First-principles data

Pa3Ge7Si2 (P4/mmm) by r2SCAN meta-GGA → crystallographic density D_x 9.24 g/cm3, energy relative to the most stable decomposition products 23 meV per atom, cohesive energy per atom 5.02 eV/atom, total DOS at the Fermi energy 0.58 per eV per atom
Cu3Mg2V2O10 (P-3m1) by r2SCAN meta-GGA → crystallographic density D_x 2.81 g/cm3, energy relative to the most stable decomposition products 37 meV per atom, cohesive energy per atom 5.14 eV/atom